DFT results

1. orthorhombic TiIn2O5 (Pnma, orthorhombic): HSE06 with spin-orbit coupling where it matters, over all directions mean electron mass 0.33 m_e